Calculated properties

compound & space group & functional & mean atomic volume [Å3/atom] \\
\hline
ScIr2Ga & Fm-3m & MS-B86bl & 15.0 \\